## CaGeBr4 (C2)
HSE06 results
theoretical band gap: 3.59 eV

## orthorhombic Ca₂SnO₄ (Imma)
GW (G₀W₀@r2SCAN) results
theoretical band gap: 4.41 eV
observed: Ca2SnO4 (Pbam): band gap 5.05 eV

## tetragonal Fr₂CrI₄ (I4/mmm)
HSE06 results
theoretical band gap: 0.00 eV

## monoclinic HgNp₂Cl₆ (C2/m)
HSE06 results
theoretical band gap: 3.48 eV

## monoclinic Li₂SO₄·H₂O (P2₁)
HSE06 results
theoretical band gap: 7.70 eV

## tetragonal Mn₂ZrF₈ (I4̄)
HSE06 results
theoretical band gap: 5.87 eV

## hexagonal LiAtO₃ (P6₃)
HSE06 results
theoretical band gap: 3.90 eV

## rhombohedral Rb₂ScInBr₆ (R3̄)
HSE06 results
theoretical band gap: 3.16 eV

## orthorhombic Rb₂SrPu₂O₇ (Aem2)
r2SCAN+U results
theoretical band gap: 1.56 eV

## tetragonal La₅Bi₄As (I4/mmm)
HSE06 results
theoretical band gap: 0.00 eV

## Ca2Ni3Zn (P63/mmc)
r2SCAN results
theoretical band gap: 0.00 eV

## monoclinic Tl₃Nd₂DySe₆ (C2/m)
HSE06 results
remark: 4f levels left out
theoretical band gap: 1.66 eV

## orthorhombic ZrTiN (Pmmn)
HSE06 results
theoretical band gap: 0.00 eV

## hexagonal AgF₃ (P6₁22)
HSE06 results
theoretical band gap: 2.05 eV

## monoclinic MgMnPt₄Ga₂ (C2/m)
r2SCAN results
theoretical band gap: 0.00 eV

## Ag2NpO4 (C2/m)
r2SCAN results
theoretical band gap: 1.29 eV